Computed values

crystal & system & theory & height above the mid-plane of the sheet [Å] & distance to the defect center projected onto the sheet plane [Å] & Bader charge on Ar [e] & minimum guest-to-sheet argon–oxygen distance r$_{min}$ [Å] & minimum guest-to-sheet argon–selenium distance r$_{min}$ [Å] & displacement of the most displaced sheet atom [Å] \\
\hline
one Ar atom on free-standing monolayer 1H-MoSe2 with O in place of one Se of the upper face & in its physisorption well on the upper side & r²SCAN+rVV10 & 4.25 & 0.02 & -0.01 & 3.16 & 4.03 & 0.01 \\